[AM05] LaBiAl2O6 [R32]: CBM effective mass = 0.32 m_0
[PBE] tetragonal YSc2GaN4 [I-4m2, tetragonal]: CBM effective mass = 0.28 m_0
[LDA] wurtzite GaP, +0.75% equibiaxial strain in (0001): CBM effective mass = 0.17 m_0 [observed: GaP (F-43m): electron mass 0.25 m_e (n-type, cyclotron mass, B along [100], pulsed-field cyclotron resonance)]
[PBE] M'-LuTaO4, uniaxial strain ε = +2% along [010] (remark: doubtful): CBM effective mass = 2.02 m_0
[r2SCAN+rVV10] monoclinic LaVAs2Cl2 [Pm, monoclinic]: CBM effective mass = 0.64 m_0
[LDA] GaAlPSb [P3m1] (remark: doubtful: the gap is so narrow that the bands may be inverted): CBM effective mass = 0.19 m_0
[revPBE] rhombohedral Li2TaNbO6 [R-3, rhombohedral]: CBM effective mass = 0.61 m_0
[PBEsol] tetragonal ScGaB2N4 [P-42m, tetragonal]: CBM effective mass = 1.12 m_0